With r²SCAN, we obtain for a free-standing (110) slab, 2.96 nm thick, of IrAl [Pm$\bar{3}$m, cubic] (14-atomic-layer-thick film) (remark: this method missed its lab check on elements' work functions) a work function of 5.11 eV.